Computed values

Within HSE06, orthorhombic ordered Cd₀.₂₅Mg₀.₅Hg₀.₂₅S₀.₇₅Se₀.₂₅ (Amm2) (remark: doubtful: it includes the strain energy of another functional's geometry) is found to have an energy of mixing from CdHg3S3Se and CdMg3S3Se in the Amm2 structure of 4.115 meV/atom.